Calculated properties

According to r²SCAN-D4//ωB97X-D3(BJ), the gas-phase dissociative ionization e⁻ + Hf(allyl)(NMe2)3 → Hf(allyl)(NMe2)2 + NMe2⁺ (rearranged) + 2 e⁻ (remark: not checked against measurements) has a thermodynamic energy threshold E_thr at 0 K of 9.27 eV.
According to PBE0-D3(BJ)//ωB97X-D3(BJ), the gas-phase dissociative ionization e⁻ + AsMe2(NiPr2) → AsMe(NiPr2) + CH3⁺ + 2 e⁻ (remark: not checked against measurements) has a thermodynamic energy threshold E_thr at 0 K of 12.54 eV.
According to CCSD(T)//ωB97X-D3(BJ), the gas-phase electron-impact dissociative ionization e + ZnCl(NC4H8) → ZnCl⁺ + NC4H8 + 2e (ligand: pyrrolidino) (remark: not checked against measurements) has a thermodynamic energy threshold E_thr at 0 K of 11.95 eV.
At the ωB97M-V//ωB97X-D3(BJ) level, the gas-phase dissociative electron attachment e⁻ + Co(vtms)(CO)(NO) → Co(CO)(NO)⁻ + SiMe3(vinyl) (vtms: vinyltrimethylsilane) (remark: not checked against measurements; spin-contaminated) shows a thermodynamic energy threshold E_thr at 0 K of -0.05 eV.